| Compound | Case | Method | Remark | Solute segregation energy, referenced to a substitutional site in bulk Mo (negative values favour segregation) [eV] |
|---|---|---|---|---|
| manganese at the Σ13 (431)[-111] symmetric tilt boundary of body-centered cubic Mo | substituting for Mo 3.5 Å from the boundary plane, one solute atom per 1.01 nm² | r²SCAN | this method missed its lab check | 0.12 |